1. AuCuSc in I4mm: r2SCAN interband ε2 (0.5 eV) 9.3, interband ε2 (0.75 eV) 7.9, interband ε2 (1 eV) 8.2, interband ε2 (1.25 eV) 14, interband ε2 (1.5 eV) 20, interband ε2 (2 eV) 15
2. MnMo4V5 in P4/mmm: r2SCAN interband ε2 (3 eV) 23, interband ε2 (5 eV) 14
3. La2Mg4IrCu in Amm2: r2SCAN interband ε2 (0.5 eV) 64, interband ε2 (0.75 eV) 44, interband ε2 (1 eV) 30, interband ε2 (1.25 eV) 28, interband ε2 (1.5 eV) 25, interband ε2 (2 eV) 21
4. Rh4La2LiP3 in P-4m2: r2SCAN interband ε2 (3 eV) 15, interband ε2 (5 eV) 8.5
5. PdBaGe2 in R-3m: r2SCAN interband ε2 (0.5 eV) 17, interband ε2 (0.75 eV) 18, interband ε2 (1 eV) 23, interband ε2 (1.25 eV) 19, interband ε2 (1.5 eV) 17, interband ε2 (2 eV) 12
6. AuBi3 in P21/m: r2SCAN+rVV10 interband ε2 (0.5 eV) 101, interband ε2 (0.75 eV) 86, interband ε2 (1 eV) 68, interband ε2 (1.25 eV) 52, interband ε2 (1.5 eV) 46, interband ε2 (2 eV) 30
7. Ga2AuMgSr in Imm2: r2SCAN interband ε2 (3 eV) 10, interband ε2 (5 eV) 4.5
8. Ba2In4Ga3Al in P-4m2: r2SCAN interband ε2 (0.5 eV) 47, interband ε2 (0.75 eV) 30, interband ε2 (1 eV) 22, interband ε2 (1.25 eV) 27, interband ε2 (1.5 eV) 27, interband ε2 (2 eV) 27
9. Ga3CoSc3Si2 in P-62m: r2SCAN interband ε2 (3 eV) 22, interband ε2 (5 eV) 10
10. Ba3Pd4Sn4 in Immm: r2SCAN interband ε2 (3 eV) 5.1, interband ε2 (5 eV) 5.1
11. Sn2MgSr in Pnma: r2SCAN interband ε2 (3 eV) 18, interband ε2 (5 eV) 4.6
12. WCaB3 in P21/m: r2SCAN interband ε2 (3 eV) 11, interband ε2 (5 eV) 7.8
13. Ag2Mg3Sr4 in C2/m: r2SCAN interband ε2 (0.5 eV) 80, interband ε2 (0.75 eV) 53, interband ε2 (1 eV) 31, interband ε2 (1.25 eV) 20, interband ε2 (1.5 eV) 13, interband ε2 (2 eV) 7.6
14. InCuHf2 in P4/mmm: r2SCAN interband ε2 (0.5 eV) 85, interband ε2 (0.75 eV) 62, interband ε2 (1 eV) 39, interband ε2 (1.25 eV) 26, interband ε2 (1.5 eV) 30, interband ε2 (2 eV) 15
15. Pt9Mg2Y in R-3m: r2SCAN interband ε2 (3 eV) 12, interband ε2 (5 eV) 6.2
16. Al3Pd2La in P6/mmm: r2SCAN interband ε2 (3 eV) 11, interband ε2 (5 eV) 7.8
17. Ba5Ga2Al3Ge in P-6m2: r2SCAN interband ε2 (3 eV) 16, interband ε2 (5 eV) 4.4
18. FeW2B2 in Immm: r2SCAN interband ε2 (3 eV) 16, interband ε2 (5 eV) 14
19. InSc4 in I4/m: r2SCAN interband ε2 (0.5 eV) 56, interband ε2 (0.75 eV) 39, interband ε2 (1 eV) 28, interband ε2 (1.25 eV) 29, interband ε2 (1.5 eV) 25, interband ε2 (2 eV) 19
20. Sc4P3Se in Cmmm: r2SCAN interband ε2 (0.5 eV) 2.3, interband ε2 (0.75 eV) 0.60, interband ε2 (1 eV) 1.7, interband ε2 (1.25 eV) 4.1, interband ε2 (1.5 eV) 7.2, interband ε2 (2 eV) 8.3
21. Sc2La2Si2O in I4/mmm: r2SCAN interband ε2 (3 eV) 11, interband ε2 (5 eV) 6.9
22. Zn5RhNi2Mg2 in P4/mbm: r2SCAN interband ε2 (3 eV) 18, interband ε2 (5 eV) 6.5
23. Zn7Cu3 in C2/m: r2SCAN interband ε2 (0.5 eV) 13, interband ε2 (0.75 eV) 4.4, interband ε2 (1 eV) 2.9, interband ε2 (1.25 eV) 11, interband ε2 (1.5 eV) 25, interband ε2 (2 eV) 21
24. Au3PtMg4 in P4/mmm: r2SCAN interband ε2 (0.5 eV) 97, interband ε2 (0.75 eV) 45, interband ε2 (1 eV) 36, interband ε2 (1.25 eV) 28, interband ε2 (1.5 eV) 24, interband ε2 (2 eV) 12
25. In3Ir2Ba in Cmcm: r2SCAN interband ε2 (3 eV) 7.2, interband ε2 (5 eV) 7.8
26. VTa3Ba4O12 in Im-3m: r2SCAN+U interband ε2 (0.5 eV) 0.56, interband ε2 (0.75 eV) 0.02, interband ε2 (1 eV) 0.01, interband ε2 (1.25 eV) 0.23, interband ε2 (1.5 eV) 3.9, interband ε2 (2 eV) 0.96
27. Ga3Zn4RhLa2 in P-4m2: r2SCAN interband ε2 (0.5 eV) 64, interband ε2 (0.75 eV) 53, interband ε2 (1 eV) 35, interband ε2 (1.25 eV) 32, interband ε2 (1.5 eV) 29, interband ε2 (2 eV) 20
28. Zn2AgMn in Fm-3m: r2SCAN interband ε2 (3 eV) 9.8, interband ε2 (5 eV) 7.3
29. Ni4DyAs2 in P42/mnm: r2SCAN interband ε2 (0.5 eV) 95, interband ε2 (0.75 eV) 55, interband ε2 (1 eV) 27, interband ε2 (1.25 eV) 24, interband ε2 (1.5 eV) 19, interband ε2 (2 eV) 14
30. La2HfRh3As4 in P-4m2: r2SCAN interband ε2 (0.5 eV) 44, interband ε2 (0.75 eV) 26, interband ε2 (1 eV) 20, interband ε2 (1.25 eV) 19, interband ε2 (1.5 eV) 15, interband ε2 (2 eV) 16
31. SnGa2Ag2 in P4/mbm: r2SCAN interband ε2 (0.5 eV) 163, interband ε2 (0.75 eV) 131, interband ε2 (1 eV) 84, interband ε2 (1.25 eV) 55, interband ε2 (1.5 eV) 33, interband ε2 (2 eV) 15
32. In4ZnAu3Ba2 in P-4m2: r2SCAN interband ε2 (0.5 eV) 48, interband ε2 (0.75 eV) 24, interband ε2 (1 eV) 24, interband ε2 (1.25 eV) 24, interband ε2 (1.5 eV) 25, interband ε2 (2 eV) 17